Relaxed structures from a DFT study of a Si vacancy near the interface of nitrided SiO2 on the polar faces of 4H-SiC

They can include metastable forms and reference structures, such as a clean host or a free molecule. Learned potentials proposed many of the starting structures, and made any amorphous part.

A periodic cell (C83H3N13O62Si121, charge +2), relaxed in r2SCAN:
282
Lattice="11.0972 0 0 -0.4268 11.089 0 -0.4669 -0.38 26.8402" pbc="T T T"
C 7.915 0.728 0.562
C 1.964 2.002 0.716
C 10.097 2.968 0.707
C 3.306 7.289 0.7
C 1.216 5.056 0.786
C 6.426 6.593 0.764
N 4.967 1.393 0.916
N 7.092 3.66 0.947
O 0.542 7.826 0.915
N 5.415 9.597 0.87
N 4.199 4.296 0.969
N 9.334 5.93 0.956
N 2.384 10.201 0.965
N 8.589 9.011 1.116
N 10.339 10.804 1.109
Si 9.622 1.175 1.32
Si 6.637 1.956 1.346
Si 5.047 7.88 1.275
Si 7.078 10.105 1.318
Si 1.528 0.267 1.437
Si 3.729 2.594 1.368
Si 0.735 3.34 1.375
Si 8.784 4.205 1.386
Si 5.853 4.819 1.447
Si 2.947 5.516 1.404
Si -0.057 6.326 1.395
Si 2.005 8.5 1.404
Si 4.11 10.771 1.367
Si 8.149 7.158 1.459
C 9.737 9.649 1.705
C 10.094 9.303 3.103
C 9.643 1.199 3.21
C 6.681 1.905 3.232
C 0.718 3.372 3.249
C 4.982 7.805 3.191
C 7.091 10.078 3.214
C 4.114 10.766 3.247
C 1.552 0.413 3.279
C 3.685 2.622 3.254
C 8.821 4.147 3.256
C 5.841 4.867 3.3
C 2.862 5.591 3.273
C -0.113 6.345 3.264
C 7.973 7.098 3.293
C 1.99 8.527 3.266
Si 6.235 0.194 3.896
Si 3.269 0.907 3.907
Si 0.272 1.659 3.888
Si 8.373 2.424 3.888
Si 5.398 3.132 3.904
Si 2.427 3.862 3.904
Si 10.535 4.616 3.894
Si 7.542 5.365 3.922
Si 4.562 6.095 3.905
Si 1.584 6.815 3.922
Si 9.68 7.568 3.885
Si 6.676 8.331 3.878
Si 3.703 9.04 3.887
Si 0.717 9.78 3.879
Si 8.764 10.584 3.883
C 6.254 0.179 5.785
C 3.272 0.905 5.79
C 0.279 1.648 5.77
C 8.391 2.397 5.774
C 5.41 3.13 5.785
C 2.426 3.866 5.785
C 10.533 4.612 5.777
C 7.543 5.36 5.795
C 4.562 6.096 5.788
C 1.576 6.818 5.8
C 9.682 7.583 5.767
C 6.678 8.316 5.772
C 3.7 9.038 5.782
C 0.699 9.765 5.763
C 8.822 10.518 5.758
Si 1.56 0.406 6.401
Si 9.672 1.16 6.4
Si 6.686 1.901 6.425
Si 3.707 2.635 6.418
Si 0.717 3.377 6.408
Si 8.82 4.126 6.409
Si 5.835 4.858 6.426
Si 2.861 5.591 6.423
Si -0.139 6.339 6.41
Si 7.967 7.084 6.418
Si 4.977 7.813 6.43
Si 1.993 8.541 6.427
Si 10.103 9.29 6.421
Si 7.101 10.032 6.417
Si 4.122 10.763 6.429
C 1.566 0.395 8.276
C 9.673 1.137 8.271
C 6.691 1.896 8.307
C 3.717 2.635 8.29
C 0.72 3.37 8.284
C 8.815 4.122 8.277
C 5.835 4.852 8.311
C 2.865 5.591 8.296
C -0.148 6.34 8.283
C 7.97 7.075 8.306
C 4.979 7.806 8.314
C 1.991 8.542 8.32
C 10.102 9.29 8.304
C 7.112 10.026 8.302
C 4.125 10.758 8.316
Si -0.132 -0.075 8.941
Si 7.97 0.661 8.942
Si 4.982 1.398 8.949
Si 2.019 2.11 8.893
Si 10.08 2.871 8.874
Si 7.118 3.625 8.945
Si 1.151 5.126 8.899
Si 9.255 5.835 8.94
Si 8.397 8.801 8.947
Si 4.131 4.356 8.959
Si 6.26 6.575 8.953
Si 3.274 7.307 8.966
Si 0.278 8.051 8.958
Si 5.404 9.523 8.957
Si 2.414 10.266 8.961
C 10.075 2.863 10.721
C -0.123 -0.073 10.844
C 7.975 0.659 10.835
C 4.981 1.393 10.841
C 2.033 2.094 10.752
C 7.127 3.624 10.839
C 1.157 5.134 10.76
C 9.261 5.827 10.84
C 6.263 6.569 10.848
C 8.4 8.803 10.838
C 4.136 4.353 10.866
C 3.268 7.296 10.873
C 0.268 8.043 10.864
C 5.401 9.509 10.854
C 2.411 10.256 10.869
Si 0.722 3.361 11.164
Si 9.697 1.169 11.446
Si 1.577 0.419 11.511
Si 6.688 1.899 11.455
Si 3.693 2.624 11.477
Si 8.855 4.09 11.452
Si 5.853 4.845 11.497
Si 2.839 5.565 11.51
Si -0.131 6.302 11.501
Si 7.977 7.071 11.451
Si 4.975 7.774 11.511
Si 1.973 8.523 11.497
Si 10.104 9.302 11.485
Si 7.107 10.024 11.465
Si 4.128 10.753 11.473
C 0.728 3.35 12.887
C 9.716 1.192 13.344
C 6.675 1.904 13.325
C 7.984 7.075 13.317
C 3.68 2.63 13.39
C 8.894 4.072 13.374
C 5.894 4.848 13.416
C 4.959 7.742 13.439
C 1.958 8.511 13.382
C 10.096 9.326 13.397
C 7.1 10.03 13.35
C 4.127 10.736 13.362
C 1.581 0.435 13.503
C 2.827 5.523 13.459
C -0.134 6.275 13.458
Si 0.35 1.858 13.911
Si 8.399 2.378 13.941
Si 2.206 3.753 13.91
Si -0.378 4.401 13.918
Si 7.649 5.347 13.943
Si 3.675 9.009 13.943
Si 6.245 0.179 13.959
Si 3.323 0.906 14.025
Si 5.414 3.143 14.016
Si 9.66 7.596 13.974
Si 6.69 8.287 13.99
Si 8.795 10.573 13.953
Si 4.557 5.98 14.104
Si 1.566 6.759 14.088
Si 0.698 9.764 14.078
C 0.73 3.31 15.208
H 6.707 8.286 15.471
O 8.382 2.204 15.583
O 7.925 5.461 15.568
O 3.473 8.988 15.569
O 8.553 10.748 15.591
N 6.294 0.417 15.708
O 3.629 0.982 15.653
N 9.472 7.766 15.697
N 5.375 3.108 15.786
O 4.614 5.695 15.762
N 0.7 9.443 15.828
N 1.65 6.834 15.869
Si 7.919 0.762 16.199
Si 5.05 1.467 16.319
H 0.714 3.279 16.297
Si 2.115 8.487 16.295
Si 9.006 6.285 16.442
O 10.399 5.426 16.646
Si 10.453 8.765 16.709
Si 5.052 4.489 16.791
Si 0.622 6.266 17.147
O 0.011 7.666 17.738
O 7.925 0.859 17.784
O 6.193 5.08 17.831
O 2.532 8.524 17.833
O 9.715 9.662 17.841
O 4.901 1.506 17.944
O 3.944 3.933 17.895
O 8.354 6.6 17.869
O 1.169 5.634 18.568
Si 6.979 6.25 18.617
O 6.074 7.586 18.707
O 0.38 0.56 18.809
Si 4.023 2.586 18.808
O 2.549 1.989 19.101
Si 10.041 10.438 19.21
Si 7.657 0.34 19.272
O 6.104 10.256 19.326
Si 2.503 8.856 19.39
O 2.173 10.424 19.577
Si 1.755 0.718 19.655
Si 5.588 8.757 19.708
O 9.068 -0.191 19.816
O 4.004 8.677 19.942
Si 0.813 6.321 20.009
O 7.555 5.822 20.116
O 1.475 7.808 20.11
O 7.394 1.666 20.165
O 4.686 2.81 20.271
O 10.278 6.115 20.347
O -0.384 9.727 20.548
Si 8.93 5.357 20.811
O 9.018 3.745 20.868
O 6.226 8.342 21.136
O 1.31 0.832 21.233
O 1.509 5.536 21.26
Si 7.965 2.586 21.363
Si 5.209 2.559 21.768
Si 0.167 10.577 21.834
O 6.638 3.321 21.956
O 5.507 1.001 22.148
O 7.549 10.376 22.12
O 8.707 1.734 22.527
O 8.713 5.703 22.531
Si 6.574 9.155 22.455
O 10.485 -0.153 22.834
O 1.236 9.798 22.777
O 4.124 3.039 22.857
Si 1.517 5.679 22.854
Si 8.945 0.204 23.02
O 5.282 9.707 23.238
O 0.029 6.001 23.436
O 2.431 6.864 23.433
O 7.405 8.114 23.365
Si 5.243 0.148 23.495
O 1.942 4.287 23.508
Si 7.65 6.583 23.59
O 3.668 0.181 23.74
O 6.348 5.675 23.703
Si 9.765 5.461 23.996
Si 3.252 3.561 24.091
Si 2.021 10.296 24.105
O 8.522 -0.142 24.571
O 6.035 0.723 24.806
O 9.786 4.113 24.807
O 8.775 6.477 24.76
O 4.59 7.271 24.798
Si 2.993 7.496 24.806
O 4.204 4.614 24.885
Si 5.271 5.811 24.913
O 2.615 9.036 24.895
O 1.522 0.04 25.125
O 2.632 2.46 25.097
O -0.086 1.98 25.195
O 8.17 2.204 25.312
Si 7.501 0.724 25.51
Si 1.413 1.551 25.686
Si 9.657 2.726 25.678
O 2.439 6.733 26.133
O 6.207 5.879 26.22
H 0.774 4.712 26.529

A periodic cell (C83H3N13O62Si121, charge +1, net moment 1 μB), relaxed in r2SCAN:
282
Lattice="11.0972 0 0 -0.4268 11.089 0 -0.4669 -0.38 26.8402" pbc="T T T"
C 7.936 0.68 0.568
C 1.997 2.026 0.728
C 10.093 2.971 0.723
C 3.278 7.281 0.711
C 1.194 5.063 0.789
C 6.331 6.486 0.774
N 8.183 8.746 0.822
N 4.976 1.379 0.931
N 9.298 5.901 0.945
O 0.524 7.838 0.924
N 5.357 9.579 0.88
N 7.086 3.627 0.957
N 4.173 4.273 0.971
N 2.406 10.204 0.976
N 10.495 10.923 1.167
Si 9.618 1.189 1.343
Si 5.028 7.86 1.27
Si 7.096 9.969 1.27
Si 1.619 0.31 1.45
Si 6.654 1.919 1.352
Si 3.741 2.587 1.379
Si 0.732 3.348 1.383
Si 8.775 4.209 1.387
Si 5.825 4.778 1.442
Si 2.929 5.51 1.405
Si -0.102 6.338 1.381
Si 8.042 7.142 1.369
Si 1.99 8.503 1.407
Si 4.123 10.748 1.382
C 9.894 9.984 1.898
C 9.645 1.218 3.233
C 6.689 1.896 3.245
C 4.987 7.796 3.195
C 10.14 9.366 3.179
C 7.097 10.063 3.208
C 1.581 0.423 3.3
C 3.696 2.621 3.269
C 0.722 3.378 3.258
C 8.819 4.147 3.263
C 5.843 4.858 3.303
C 2.862 5.589 3.277
C -0.119 6.358 3.255
C 7.978 7.098 3.261
C 2.007 8.53 3.273
C 4.124 10.766 3.267
Si 9.674 7.593 3.849
Si 6.258 0.178 3.891
Si 3.291 0.91 3.926
Si 0.279 1.663 3.895
Si 8.376 2.429 3.895
Si 5.411 3.127 3.908
Si 2.434 3.863 3.906
Si 10.531 4.627 3.888
Si 7.549 5.379 3.908
Si 4.569 6.092 3.9
Si 1.582 6.819 3.913
Si 6.693 8.329 3.859
Si 3.721 9.036 3.887
Si 0.763 9.786 3.915
Si 8.761 10.58 3.868
C 6.263 0.181 5.793
C 3.284 0.911 5.809
C 0.287 1.653 5.781
C 8.395 2.405 5.786
C 5.419 3.132 5.794
C 2.433 3.869 5.792
C 10.537 4.62 5.778
C 7.549 5.367 5.793
C 4.567 6.097 5.791
C 1.58 6.824 5.8
C 9.687 7.598 5.751
C 6.685 8.319 5.771
C 3.709 9.04 5.79
C 0.72 9.777 5.791
C 8.822 10.532 5.765
Si 1.572 0.417 6.412
Si 9.675 1.163 6.402
Si 6.694 1.902 6.426
Si 3.717 2.641 6.421
Si 0.721 3.384 6.407
Si 8.824 4.133 6.405
Si 5.844 4.863 6.421
Si 2.867 5.596 6.418
Si -0.138 6.351 6.398
Si 7.974 7.093 6.405
Si 4.989 7.816 6.425
Si 2.005 8.545 6.433
Si 10.105 9.303 6.413
Si 7.111 10.036 6.413
Si 4.135 10.766 6.431
C 1.574 0.403 8.288
C 9.68 1.145 8.279
C 6.698 1.9 8.315
C 3.724 2.642 8.299
C 0.726 3.378 8.29
C 8.822 4.129 8.28
C 5.842 4.858 8.313
C 2.871 5.597 8.299
C -0.143 6.348 8.281
C 7.979 7.082 8.305
C 4.987 7.81 8.318
C 2 8.546 8.328
C 10.109 9.297 8.306
C 7.118 10.03 8.307
C 4.132 10.762 8.324
Si -0.127 -0.069 8.94
Si 7.977 0.665 8.941
Si 4.989 1.403 8.95
Si 2.026 2.118 8.896
Si 10.085 2.878 8.874
Si 7.125 3.63 8.942
Si 1.156 5.134 8.895
Si 9.261 5.843 8.935
Si 6.269 6.581 8.949
Si 8.404 8.806 8.943
Si 4.139 4.363 8.957
Si 3.283 7.312 8.966
Si 0.284 8.058 8.954
Si 5.412 9.527 8.957
Si 2.422 10.271 8.963
C 10.081 2.869 10.725
C -0.117 -0.067 10.848
C 7.981 0.665 10.84
C 4.987 1.398 10.846
C 2.039 2.101 10.758
C 7.134 3.63 10.842
C 1.162 5.14 10.762
C 9.267 5.833 10.842
C 8.407 8.808 10.84
C 4.143 4.359 10.869
C 6.271 6.574 10.85
C 3.275 7.301 10.877
C 0.274 8.049 10.866
C 5.407 9.513 10.859
C 2.417 10.261 10.874
Si 0.728 3.368 11.164
Si 9.703 1.175 11.446
Si 7.984 7.076 11.449
Si 1.583 0.425 11.51
Si 6.695 1.904 11.454
Si 3.7 2.63 11.477
Si 8.861 4.096 11.45
Si 5.86 4.851 11.495
Si 2.845 5.571 11.508
Si -0.126 6.308 11.498
Si 4.982 7.779 11.51
Si 1.979 8.527 11.497
Si 10.11 9.308 11.484
Si 7.114 10.029 11.464
Si 4.134 10.757 11.473
C 0.734 3.357 12.889
C 9.722 1.197 13.347
C 6.681 1.909 13.328
C 7.99 7.08 13.318
C 3.686 2.635 13.393
C 8.899 4.078 13.377
C 5.9 4.853 13.418
C 4.965 7.747 13.443
C 1.964 8.515 13.385
C 10.102 9.331 13.399
C 7.107 10.035 13.352
C 4.132 10.74 13.365
C 1.586 0.441 13.507
C 2.833 5.528 13.461
C -0.129 6.28 13.459
Si 0.356 1.864 13.911
Si 8.405 2.384 13.942
Si 2.211 3.759 13.911
Si -0.373 4.407 13.917
Si 7.654 5.353 13.942
Si 3.681 9.013 13.944
Si 6.252 0.183 13.957
Si 3.329 0.911 14.024
Si 5.42 3.148 14.014
Si 9.666 7.601 13.973
Si 6.696 8.292 13.989
Si 8.801 10.578 13.953
Si 4.562 5.985 14.104
Si 1.571 6.763 14.087
Si 0.704 9.769 14.078
C 0.736 3.316 15.21
H 6.715 8.292 15.471
O 8.387 2.209 15.585
O 7.925 5.468 15.569
O 3.479 8.989 15.572
O 8.559 10.753 15.593
N 6.3 0.419 15.707
O 3.634 0.986 15.654
N 9.477 7.772 15.697
N 5.382 3.111 15.786
O 4.617 5.697 15.764
N 0.707 9.447 15.831
N 1.65 6.835 15.87
Si 7.924 0.765 16.198
Si 5.056 1.469 16.316
H 0.719 3.286 16.299
Si 2.119 8.486 16.295
Si 9.005 6.294 16.443
O 10.396 5.433 16.651
Si 10.458 8.771 16.709
Si 5.057 4.491 16.79
Si 0.621 6.27 17.148
O 0.013 7.671 17.738
O 7.927 0.862 17.784
O 6.196 5.083 17.832
O 2.538 8.515 17.833
O 9.721 9.666 17.842
O 4.907 1.504 17.941
O 3.951 3.932 17.895
O 8.349 6.614 17.867
O 1.164 5.637 18.569
Si 6.977 6.256 18.62
O 6.064 7.588 18.706
O 0.373 0.57 18.807
Si 4.027 2.582 18.805
O 2.548 1.989 19.082
Si 10.041 10.444 19.212
Si 7.654 0.341 19.27
O 6.099 10.258 19.316
Si 2.5 8.856 19.388
Si 1.754 0.722 19.646
O 2.168 10.426 19.559
Si 5.585 8.761 19.711
O 9.064 -0.194 19.811
O 4 8.682 19.946
Si 0.803 6.324 20.012
O 7.552 5.828 20.115
O 1.469 7.811 20.107
O 7.39 1.666 20.162
O 4.686 2.79 20.266
O 10.268 6.117 20.346
O -0.379 9.74 20.548
Si 8.92 5.36 20.823
O 9.006 3.746 20.86
O 6.232 8.349 21.132
O 1.32 0.841 21.224
O 1.501 5.539 21.256
Si 7.957 2.586 21.364
Si 5.202 2.543 21.77
Si 0.172 10.592 21.836
O 6.626 3.318 21.951
O 7.558 10.375 22.115
O 5.511 0.991 22.157
O 8.699 1.735 22.523
O 8.701 5.692 22.532
Si 6.587 9.152 22.458
O 10.488 -0.13 22.825
O 4.099 3.023 22.834
O 1.239 9.814 22.777
Si 1.5 5.669 22.855
Si 8.944 0.208 23.026
O 5.291 9.697 23.235
O 7.426 8.106 23.349
O 0.01 5.991 23.425
O 2.413 6.849 23.437
Si 5.256 0.136 23.512
O 1.913 4.262 23.481
Si 7.642 6.576 23.606
O 3.679 0.168 23.75
O 6.334 5.677 23.694
Si 9.756 5.441 24.004
Si 3.228 3.548 24.071
Si 2.023 10.294 24.116
O 8.53 -0.156 24.567
O 6.053 0.707 24.812
O 9.789 4.086 24.796
O 4.171 4.613 24.844
O 8.767 6.453 24.768
O 4.577 7.261 24.779
Si 2.98 7.481 24.813
Si 5.25 5.798 24.905
O 2.599 9.02 24.889
O 1.526 0.038 25.135
O 2.626 2.447 25.078
O -0.082 1.97 25.221
O 8.181 2.179 25.314
Si 7.517 0.696 25.538
Si 1.419 1.549 25.704
Si 9.656 2.716 25.703
O 2.426 6.718 26.132
O 6.16 5.816 26.217
H 0.762 4.709 26.532

A periodic cell (C83H3N13O62Si121, charge +1, net moment 1 μB), relaxed in r2SCAN:
282
Lattice="11.0972 0 0 -0.4268 11.089 0 -0.4669 -0.38 26.8402" pbc="T T T"
C 7.934 0.67 0.566
C 2.012 2.04 0.725
C 10.091 2.963 0.728
C 3.263 7.284 0.713
C 1.189 5.051 0.787
C 6.308 6.462 0.776
N 8.104 8.715 0.785
N 4.975 1.379 0.933
N 9.285 5.889 0.94
O 0.525 7.799 0.889
N 5.329 9.579 0.875
N 7.082 3.618 0.958
N 4.166 4.271 0.971
N 2.408 10.211 0.97
Si 7.074 9.937 1.24
N 10.545 10.949 1.176
Si 8.014 7.146 1.348
Si 5.019 7.855 1.263
Si 1.661 0.338 1.445
Si 9.602 1.198 1.355
Si 6.654 1.913 1.352
Si 3.746 2.592 1.381
Si 0.733 3.343 1.385
Si 8.767 4.206 1.385
Si 5.818 4.77 1.44
Si 2.922 5.51 1.403
Si -0.116 6.317 1.368
Si 1.965 8.509 1.401
Si 4.118 10.748 1.38
C 10.472 9.893 1.938
C 9.646 1.198 3.235
C 6.69 1.892 3.246
C -0.117 6.349 3.247
C 4.983 7.795 3.193
C 10.091 9.397 3.199
C 7.091 10.062 3.197
C 1.599 0.435 3.305
C 3.702 2.624 3.272
C 0.723 3.374 3.259
C 8.819 4.14 3.262
C 5.845 4.857 3.303
C 2.86 5.588 3.276
C 7.984 7.101 3.254
C 1.992 8.531 3.272
C 4.12 10.767 3.269
Si 9.685 7.58 3.844
Si 6.256 0.174 3.887
Si 3.301 0.917 3.934
Si 0.285 1.661 3.898
Si 8.375 2.424 3.894
Si 5.415 3.129 3.91
Si 2.436 3.862 3.907
Si 10.53 4.622 3.886
Si 7.552 5.381 3.904
Si 4.569 6.091 3.897
Si 1.581 6.815 3.911
Si 6.694 8.329 3.851
Si 3.718 9.035 3.884
Si 0.784 9.8 3.931
Si 8.741 10.578 3.883
C 9.69 7.598 5.747
C 6.262 0.179 5.792
C 3.287 0.914 5.816
C 0.286 1.653 5.784
C 8.396 2.402 5.785
C 5.421 3.132 5.796
C 2.433 3.869 5.793
C 10.538 4.619 5.776
C 7.55 5.367 5.791
C 4.567 6.097 5.79
C 1.579 6.824 5.798
C 6.684 8.318 5.768
C 3.707 9.04 5.788
C 0.72 9.782 5.8
C 8.817 10.531 5.77
Si 1.574 0.423 6.418
Si 9.674 1.162 6.405
Si 6.694 1.9 6.425
Si 3.719 2.643 6.425
Si 0.722 3.385 6.407
Si 8.824 4.133 6.403
Si 5.845 4.864 6.421
Si 2.867 5.596 6.418
Si -0.137 6.351 6.398
Si 7.974 7.094 6.401
Si 4.989 7.815 6.423
Si 2.007 8.543 6.434
Si 10.103 9.303 6.414
Si 7.107 10.034 6.416
Si 4.136 10.765 6.432
C 1.575 0.405 8.292
C 9.68 1.145 8.281
C 6.698 1.899 8.315
C 3.725 2.643 8.301
C 0.726 3.378 8.29
C 8.822 4.128 8.279
C 5.843 4.858 8.313
C 2.871 5.597 8.299
C -0.143 6.348 8.281
C 7.979 7.082 8.303
C 4.987 7.81 8.317
C 1.999 8.546 8.329
C 10.109 9.297 8.306
C 7.117 10.029 8.31
C 4.133 10.762 8.326
Si -0.127 -0.068 8.942
Si 7.976 0.665 8.943
Si 2.026 2.12 8.898
Si 10.085 2.878 8.875
Si 7.125 3.63 8.942
Si 1.156 5.134 8.895
Si 9.261 5.843 8.934
Si 6.269 6.581 8.948
Si 8.403 8.806 8.944
Si 4.99 1.403 8.951
Si 4.139 4.364 8.958
Si 3.284 7.312 8.966
Si 0.283 8.057 8.955
Si 5.412 9.527 8.959
Si 2.423 10.271 8.964
C 10.082 2.87 10.726
C -0.117 -0.067 10.849
C 7.982 0.664 10.841
C 4.987 1.398 10.847
C 2.039 2.102 10.76
C 7.134 3.63 10.841
C 1.162 5.141 10.762
C 9.267 5.833 10.841
C 6.271 6.574 10.85
C 8.407 8.808 10.841
C 4.143 4.36 10.87
C 3.276 7.301 10.877
C 0.274 8.049 10.866
C 5.407 9.513 10.861
C 2.417 10.261 10.875
Si 0.728 3.368 11.165
Si 9.703 1.175 11.447
Si 7.984 7.076 11.449
Si 1.583 0.425 11.511
Si 6.695 1.904 11.455
Si 3.7 2.631 11.478
Si 8.861 4.096 11.451
Si 5.86 4.852 11.495
Si 2.846 5.571 11.509
Si -0.126 6.308 11.498
Si 4.982 7.779 11.511
Si 1.98 8.527 11.497
Si 10.11 9.308 11.485
Si 7.114 10.028 11.465
Si 4.135 10.757 11.474
C 0.734 3.357 12.89
C 9.723 1.198 13.347
C 6.682 1.91 13.328
C 7.991 7.08 13.318
C 3.687 2.636 13.393
C 8.9 4.079 13.377
C 5.9 4.854 13.417
C 4.965 7.746 13.443
C 1.964 8.516 13.385
C 10.103 9.331 13.4
C 7.108 10.034 13.354
C 4.133 10.74 13.366
C 1.587 0.441 13.507
C 2.833 5.528 13.461
C -0.129 6.28 13.459
Si 0.356 1.864 13.912
Si 8.405 2.384 13.942
Si 2.212 3.759 13.912
Si -0.373 4.408 13.918
Si 7.655 5.353 13.943
Si 3.682 9.013 13.944
Si 6.253 0.183 13.957
Si 3.329 0.911 14.025
Si 5.421 3.148 14.015
Si 9.666 7.601 13.973
Si 6.696 8.291 13.99
Si 8.802 10.579 13.954
Si 4.562 5.985 14.104
Si 1.571 6.763 14.087
Si 0.705 9.77 14.079
C 0.736 3.317 15.211
H 6.713 8.287 15.472
O 8.387 2.21 15.586
O 7.925 5.469 15.57
O 3.479 8.989 15.572
O 8.56 10.755 15.594
N 6.301 0.419 15.707
O 3.635 0.987 15.654
N 9.477 7.774 15.697
N 5.384 3.111 15.786
O 4.618 5.697 15.764
N 0.708 9.447 15.831
N 1.651 6.835 15.87
Si 7.925 0.767 16.199
Si 5.057 1.47 16.316
H 0.72 3.286 16.3
Si 2.12 8.486 16.296
Si 9.005 6.295 16.444
O 10.395 5.433 16.65
Si 10.459 8.771 16.709
Si 5.058 4.491 16.791
Si 0.621 6.27 17.149
O 0.013 7.672 17.738
O 7.928 0.864 17.784
O 6.197 5.085 17.832
O 2.541 8.513 17.834
O 9.722 9.667 17.842
O 4.908 1.504 17.94
O 3.952 3.932 17.895
O 8.35 6.615 17.868
O 1.163 5.637 18.569
Si 6.977 6.258 18.62
O 6.063 7.59 18.705
O 0.373 0.572 18.808
Si 4.028 2.581 18.803
O 2.548 1.989 19.079
Si 10.041 10.445 19.212
Si 7.654 0.342 19.271
O 6.098 10.26 19.314
Si 2.501 8.856 19.388
Si 1.755 0.722 19.645
O 2.168 10.426 19.555
Si 5.585 8.762 19.711
O 9.063 -0.195 19.811
O 4.001 8.683 19.947
Si 0.801 6.325 20.012
O 7.551 5.831 20.116
O 1.468 7.812 20.107
O 7.391 1.666 20.163
O 4.689 2.788 20.264
O 10.266 6.12 20.346
O -0.378 9.742 20.548
Si 8.919 5.362 20.825
O 9.004 3.747 20.859
O 6.236 8.351 21.129
O 1.323 0.842 21.223
O 1.499 5.54 21.256
Si 7.956 2.588 21.365
Si 5.202 2.541 21.768
Si 0.174 10.594 21.836
O 6.625 3.317 21.951
O 7.56 10.379 22.116
O 5.511 0.989 22.157
O 8.7 1.738 22.525
O 8.7 5.69 22.534
Si 6.592 9.153 22.457
O 10.491 -0.125 22.824
O 4.094 3.02 22.826
O 1.24 9.815 22.777
Si 1.498 5.667 22.855
Si 8.946 0.211 23.027
O 5.295 9.694 23.235
O 7.437 8.108 23.344
O 0.009 5.99 23.427
O 2.415 6.844 23.437
Si 5.258 0.133 23.511
O 1.907 4.257 23.476
Si 7.644 6.578 23.609
O 6.331 5.685 23.693
O 3.683 0.162 23.752
Si 9.755 5.439 24.006
Si 3.225 3.548 24.063
Si 2.023 10.292 24.118
O 8.536 -0.153 24.567
O 6.057 0.704 24.81
O 9.793 4.085 24.801
O 4.167 4.615 24.832
O 8.767 6.45 24.771
O 4.573 7.262 24.788
Si 2.977 7.477 24.817
Si 5.247 5.798 24.904
O 2.591 9.015 24.891
O 1.528 0.039 25.136
O 2.629 2.446 25.072
O -0.08 1.969 25.228
O 8.181 2.179 25.317
Si 7.519 0.694 25.538
Si 1.424 1.551 25.702
Si 9.656 2.714 25.705
O 2.418 6.713 26.132
O 6.152 5.798 26.218
H 0.762 4.697 26.53
